First-principles data

Within r²SCAN+rVV10, the reaction O-H* + O-HfCl3* → (O)2HfCl2* + HCl (later ligand exchange; following O-H* + HfCl4 → O-HfCl3* + HCl; the grafted Hf is bonded to two O and one OH of the surface) on a-Ta2O5 with 4.7 OH/nm² (1.27 nm² slab cell) (remark: may be largely strain; one patch of a glass that a learned potential made) is found to have a length of the new Hf-O bond in the product of 1.95 Å.